First-principles data

| formula | symmetry | case | method | remark | result |
|---|---|---|---|---|---|
| glassy MgSiO3 | - | reaction Mg-O + H2 → Mg-H + H-O of one molecule with one Mg-O bond, lowest of all such bonds tested | rev-vdW-DF2 on r2SCAN+rVV10 geometries | barely checked against measurements; a learned potential made the glass; probably about 0.2 eV too low, to judge by coupled cluster on molecules; the search is unsure in glasses with a metal; includes a lasting rearrangement of the glass; a higher saddle may lie on the way | energy of the transition state with respect to the separated reactants (free molecule and glass) 1.31 eV |
| rhombohedral perovskite LaAlO3 | - | vacancy–Si complex (VLa–SiAl), most favourable atomic arrangement for each defect charge | HSEsol | rough, as the host's stress is far from linear; the supercell may bias an open shell's anisotropy; not checked against measurements | slope of defect formation energy vs. (001) biaxial tensile strain, charge state -1, Fermi level at VBM 164 meV/%; minimum ∂E_form/∂ε over orientations, uniaxial tension along [100] with lateral relaxation, charge state -1, Fermi level at Ev -35 meV/%; max. dE_f/dε over orientations (uniaxial stress ∥ [100], tensile ε > 0, q = -1, EF = E_VBM) 69 meV/% |
| cubic Y2O3 | - | Cu-for-Y substitution (CuY), charge +1, spin 1/2, on the Y site with 6 O at a mean 2.28 Å, about C1 symmetry, nucleus: O with 1 Cu at 1.90 Å and 3 Y at 2.29 to 2.41 Å, 3.09 Å from the atom with the most spin | r2SCAN on HSE06 geometries | - | nuclear quadrupole coupling constant of ¹⁷O -6.99 MHz; Voronoi atomic spin population ρ 0.021 electrons |
| Cu | Fm-3m | randomly placed W atoms on Cu sites, 2.9 per 100 lattice sites | PBEsol | - | crystal density 9.71 g/cm³; volume change relative to the perfect crystal with the same number of lattice sites (uncertainty at least 0.5 percentage points) 1.7 % |
| GaN (0001) slab carrying 0.75 Cl per top Ga | - | ligand transfer Cl* + Zn(C2H5)2 → C2H5* + ZnCl(C2H5), which hands C2H5 to a top Ga atom (originally bonded to 3 N and 2 Cl), 1.05 nm² surface cell | r2SCAN+rVV10 | other bonds change too; the polar slab has an unscreened field | length of the newly formed C-Ga bond in the product 1.97 Å |
| gaseous InCl2(NC4H8) | - | name: dichloro(pyrrolidino)indium | G0W0@ωB97X-D3(BJ)//ωB97X-D3(BJ) | not checked against measurements | IE of occupied level 2, numbered from the top with degenerate levels merged 11.3 eV; IE of occupied level 3, numbered from the top with degenerate levels merged 11.6 eV; IE of occupied level 4, numbered from the top with degenerate levels merged 12.0 eV; IE of occupied level 5, numbered from the top with degenerate levels merged 12.1 eV; IE of occupied level 6, numbered from the top with degenerate levels merged 12.1 eV; IE of occupied level 7, numbered from the top with degenerate levels merged 12.4 eV |
| beta-Si3N4 | P63/m | C on Si's site next to Ti on Si's site, in its lowest form at each charge | r2SCAN | its two charges lie on unlike sites or axes; not checked against measurements | trap level Et − Ev (-/0) 2.89 eV; pressure coefficient of the energy separation from the VBM up to the (0/-1) level 43 meV/GPa; pressure coefficient of the energy separation from the (0/-1) level up to the CBM -29 meV/GPa |
| ZnO | P63mc | wurtzite, [2-1-10] tension at a fixed hydrostatic pressure of 4 GPa, other stress components relaxed, stress and strain relative to the hydrostatic state | RPBE | - | σ_true at 1% tensile strain 1.11 GPa; σ_true at 2.5% tensile strain 2.73 GPa; σ_true at 5% tensile strain 5.30 GPa; σ_true at 7.5% tensile strain 7.75 GPa; σ_true at 10% tensile strain 10.1 GPa; σ_true at 12.5% tensile strain 12.2 GPa |
| amorphous InGaZnO_x (In/Ga/Zn molar ratio 2/1/3) | - | O atom (bonded to 1 In and 3 Zn; 3.52 Å from the defect) at interstitial H (charge +1; as a hydroxyl; nearest metals In at 2.7 Å, In at 2.8 Å, Zn at 2.8 Å, Zn at 2.8 Å and Ga at 3.1 Å) | HSE06 on r2SCAN geometries | such values missed their lab check; a learned potential made the glass; includes a lasting rearrangement of the glass | C_Q(¹⁷O) -1.87 MHz |
| bare Al(111) | - | N atom (bonded to 2 H and N, and to Al of the surface) of intact adsorbed N2H4, coverage 0.91 per nm² | PBEsol ΔSCF on r2SCAN+rVV10 geometries | not checked against measurements | EB(N 1s) + Φ(adsorbate-free surface) − EB(N 1s, N bonded to 2 H and N in N2H4 gas) -0.71 eV |
| Ga dangling bond (backed by three N) with the Ga replaced by Zn, near the interface of Si3N4 on the polar faces of Al0.25Ga0.75N | - | cation-polar (0001) Al0.25Ga0.75N/Si3N4 interface #1, site 0.6 Å into Al0.25Ga0.75N | HSE06 | one site in one model; shallow levels aren't counted | equilibrium defect charge state across the full band gap of Al0.25Ga0.75N 0.00 e |
| sapphire (Al2O3) | - | Hg-for-Al substitution (HgAl), charge +1, spin 1, about C3 symmetry, nucleus: O with 3 Al at 1.84 to 1.97 Å and 1 Hg at 2.06 Å, 2.06 Å from the atom with the most spin, mean of 3 alike | HSE06 | - | p contribution to the site's PAW-sphere spin magnetisation 0.195 electrons |
| gas-phase Rh(C2H4)2(acac) + HF oxidative addition yielding RhH(C2H4)2(acac)F | - | acac: acetylacetonate | transition-state theory with Eckart tunneling on r2SCAN-D4//ωB97X-D3(BJ) | the same calculation in ωB97M-V missed its lab check on rates; may be far slower at low pressure | decadic logarithm of the reaction rate constant in cm³ per molecule per second at 100 °C in the high-pressure limit -29.2; decadic logarithm of the reaction rate constant in cm³ per molecule per second at 200 °C in the high-pressure limit -25.8; decadic logarithm of the reaction rate constant in cm³ per molecule per second at 300 °C in the high-pressure limit -23.5; decadic logarithm of the reaction rate constant in cm³ per molecule per second at 400 °C in the high-pressure limit -21.8 |
| amorphous InGaZnO_x (In/Ga/Zn molar ratio 1/3/6) | - | O atom (bonded to 2 Ga and 1 Zn; 2.77 Å from the defect) at an O vacancy holding one H (charge -1; as H on metal; the missing O was bonded to 4 Zn; nearest metals Zn at 1.6 Å, Zn at 1.8 Å, Zn at 1.8 Å, Zn at 2.3 Å and Zn at 3.1 Å) | r2SCAN | not checked against measurements; a learned potential made the glass; metals trap two of the electrons, and in HSE06 such forms are almost never as stable as charge +1; without the cell's charged background, about 0.2 eV higher per unit of positive charge; with the core hole its sign may differ | O 1s binding energy shift in the initial-state approximation, relative to the O mean in the pristine film 0.35 eV; change in the atom's initial-state O 1s binding energy on introducing the defect -0.10 eV |
| low quartz (SiO2) | - | Cu–Ga complex (Cu_i–Ga_Si), charge -1, spin 1/2, about C1 symmetry, nucleus: O with 2 Si at 1.60 to 1.72 Å and 1 Cu at 2.29 Å, 2.29 Å from the atom with the most spin | DD-PBE0 on HSE06 geometries | this charge is never the stable one | a_iso(¹⁷O) -196 MHz; uniaxial hyperfine constant b of the oxygen-17 nucleus (A∥ = a + 2b) -21.2 MHz; nuclear quadrupole coupling constant of ¹⁷O -4.85 MHz; Voronoi atomic spin population ρ 0.143 electrons |
| H2 adsorbed on Mo(110) with a precoverage of 12.5 NH nm⁻² | - | surface cell area 1.12 nm² | rev-vdW-DF2 | this method missed its lab check on clean surfaces; it may split as it lands; it binds differently on the clean surface | ΔE_ads relative to the clean surface (positive = weaker adsorption) 0.30 eV |
| polar orthorhombic ZrO2 (space group 29) with a cation-site Ti fraction of 12.5% | - | εxx = εyy = 0% referred to the polar phase's (001) plane, this phase's own lowest-energy orientation, one SQS realization, Zr28Ti4O64 | PBEsol | not checked against measurements | energy relative to the polar o-phase (Pca2_1) film 0.0 meV per formula unit |
| WSi2 | I4/mmm | added Sb atom, kick-out configuration on an Si site | r2SCAN | - | Sb site moment, m(Sb) 0 Bohr magnetons; Ω_rel 28.9 Å^3; shortest antimony-tungsten distance 2.69 Å; shortest antimony-silicon distance 2.74 Å |
| Mo3Al | Pm-3n | W-for-Al substitution (WAl) | optB86b-vdW on r2SCAN geometries | not checked against measurements | solution energy of W relative to bulk W and bulk Al 1.68 eV |
| monoclinic ZrO2 | P21/c | Cl on O's site next to Ta on Zr's site, charge 0, spin 1, on the O site with 3 Zr at a mean 2.09 Å, about C1 symmetry, nucleus: Zr with 7 O at 2.05 to 2.28 Å, 3.19 Å from the atom with the most spin | HSE06 | not checked against measurements; the sign means little, as η is near 1 | quadrupolar coupling constant of ⁹¹Zr -10.3 MHz; EFG asymmetry parameter η 0.98 |
| amorphous InGaZnO4 with 6.9 OH/nm² | - | reaction O-H* + Si2Cl6 → O-Si(SiCl3)Cl2* + HCl (first ligand exchange; SiCl3 = trichlorosilyl), 1.16 nm² surface cell | HSE06-D3(BJ)//r2SCAN+rVV10 | r2SCAN+rVV10 missed its lab check on barriers; a barrierless path may exist; a higher saddle may lie on the way; a lower path may exist; a more strongly bound state lies off this path; one patch of a glass that a learned potential made | forward reaction barrier from the adsorbed state 0.79 eV; ΔE‡_overall, largest rise from any state to a subsequent one, desorption step included 0.79 eV |
| Si(001)-(2×1) with SB steps having rebonded edges and H passivation away from the reaction site | - | reaction SnH4(g) → SnH3* + H* (dissociative adsorption) at the two atoms of the upper terrace's last dimer (bare Si and bare Si), 4.73 nm² surface cell | r2SCAN+rVV10 | - | Sn-Si bond length of the newly formed bond in the product 2.57 Å; H-Si bond length of the newly formed bond in the product 1.50 Å |
| cubic Dy2O3 | - | Pt at an interstitial site (Pt_i) | DD-RSH-CAM | a further charge may be stable; a lower state may be missing; this method missed its lab check | most positive thermodynamically stable charge state 4 e |
| amorphous indium zinc oxide with an atomic In:Zn ratio of 1:2 | - | O atom (bonded to 2 In and 2 Zn; 3.27 Å from the defect) at an O vacancy (charge +2; the missing O was bonded to 1 In and 3 Zn; nearest metals Zn at 2.0 Å, Zn at 2.1 Å, Zn at 2.5 Å, In at 2.8 Å and In at 2.9 Å) | LAK on r2SCAN geometries | such values missed their lab check; a learned potential made the glass; includes a lasting rearrangement of the glass | C_Q(¹⁷O) -1.70 MHz |
| Al(C2H5)2Br(ads) → Al(C2H5)2(ads) + Br(ads) on Al-terminated D023-ZrAl3(110) | - | - | harmonic transition-state theory on r2SCAN+rVV10//rev-vdW-DF2 | the same calculation in rev-vdW-DF2 missed its lab check on barriers; a reactant or product has no intact minimum | log10 kf(200 °C) in s⁻¹ 11.7; log10 kf(300 °C) in s⁻¹ 11.8; log10 kf(400 °C) in s⁻¹ 11.8; base-10 logarithm of the reactive sticking coefficient at 300 °C 0.0 |
| amorphous InGaZnO_x (In/Ga/Zn molar ratio 3/2/1) | - | Ga atom (bonded to 4 O; 3.08 Å from the defect) at interstitial H (charge +1; as a hydroxyl; nearest metals Ga at 2.4 Å, Zn at 2.5 Å, Ga at 2.8 Å, Zn at 2.9 Å and Ga at 3.1 Å) | LAK on r2SCAN geometries | such values missed their lab check; a learned potential made the glass | ⁷¹Ga quadrupolar coupling constant C_Q -18.2 MHz |
| a free-standing (001) film of 6 cation layers cut from monoclinic (P21/c) Hf0.5Zr0.5O2 | - | Hf and Zr in alternate planes, 2×1 cell, bare, doped with 1 Zn for Hf and 1 O vacancy per 53 Å² cell, dopants in the second cation layer at the face with the lower vacuum level before doping | one-shot HSE06 on r2SCAN+rVV10 orbitals and geometries | not checked against measurements | ΔE_sol for host + wurtzite ZnO → doped host + monoclinic HfO2 0.835 eV per Zn |
| AlN(10-10), with one F on each top Al and one H on each top N | - | band of the antisymmetric Al-N stretch of NH bonded to three Al (7 modes per cell), cell area 0.9 nm² | r2SCAN+rVV10 | - | harmonic freq. (intensity-weighted avg.) 656 cm^-1; harmonic freq. (deuterated, H → D) 614 cm^-1 |
| Si4O5N2 on (001) silicon | - | Si atom (bonded to 1 O at 1.62 Å, 1 F at 1.66 Å and 2 Si at 2.31 to 2.35 Å; bonded to the added F; 1.1 Å into the Si from the interface) at a regular Si-Si bond with added F (charge +1; 0.9 Å into the Si from the interface) in a stack | HSE06 ΔSCF | atoms' shifts narrowly missed their lab check; one small model of the interface; the frozen core made Si's shifts 12% too large in test molecules | Si 2p core-level shift relative to the same atom in the defect-free structure 1.50 eV |
| h-BN | - | Si–O complex (SiB–ON), at the measured lattice, charge +1, spin 1/2, about Cs symmetry, nucleus: B with 3 N at 1.44 to 1.46 Å, 3.13 Å from the atom with the most spin | PBEsol on HSE06 geometries | - | a_iso(¹¹B) -0.30 MHz; b(¹¹B) (A∥ = a + 2b) 1.11 MHz; ¹¹B nuclear quadrupole coupling eQV_zz/h 3.47 MHz; Voronoi atomic spin population ρ 0.023 electrons |
| intermediate of the gas-phase reaction Ru(C2H5)Cp(CO)2 + HOSiH2OSiH2OH → Ru(OSiH2OSiH2OH)Cp(CO)2 + C2H6 | - | singlet, whose only reacting bonds are the old Ru-C and the old H-O and the new H-C; path: proton relay through the neighboring OH; second reactant: a molecular model of a pair of neighbouring silanols; surface modeled: silica | ωB97X-D3(BJ) | - | r(Ru–C) of the scissile bond 2.54 Å; bond order (Mayer) of the Ru–C bond broken on going from reactants to products 0.34; H-O distance (shorter bond that the reaction breaks) 1.01 Å; H-O Mayer bond order (shorter bond that the reaction breaks) 0.82; H-O distance (longer bond that the reaction breaks) 2.09 Å; H-O Mayer bond order (longer bond that the reaction breaks) 0.05 |
| first saddle point on the aqueous acid-hydrolysis path with H3O⁺ for Ge-Si bond cleavage in the SiGe model cluster Ge(OH)3-SiH3 | - | 3 further explicit waters, etchant at 1 mol/L, dissociative path; at this point: Ge-Si breaks and H transfer | B3LYP-D4/C-PCM | - | Ge–Si(leaving group) distance 2.695 Å; magnitude of the imaginary wavenumber 1197 cm^-1 |